First-principles data

BaFeO8P2 in C2/m; r²SCAN+U; mean Bader basin volume (Ba) 24.9 Å³; mean Bader basin volume (Fe) 7.0 Å³; mean Bader basin volume (P) 2.8 Å³; mean Bader basin volume (O) 15.3 Å³
C3H3Br2Cu2N3 in P63mc; r²SCAN+rVV10; mean Bader basin volume (Cu) 14.2 Å³; mean Bader basin volume (C) 7.7 Å³; mean Bader basin volume (N) 13.3 Å³; mean Bader basin volume (H) 5.6 Å³; mean Bader basin volume (Br) 34.5 Å³
C14H18Cl2N6O6Pd in P-1; r²SCAN+rVV10; mean Bader basin volume (Pd) 18.6 Å³; mean Bader basin volume (C) 8.8 Å³; mean Bader basin volume (O) 14.7 Å³; mean Bader basin volume (N) 11.4 Å³; mean Bader basin volume (H) 6.1 Å³; mean Bader basin volume (Cl) 31.4 Å³
FePW in Pnma; r²SCAN; mean Bader basin volume (W) 13.2 Å³; mean Bader basin volume (Fe) 9.6 Å³; mean Bader basin volume (P) 12.9 Å³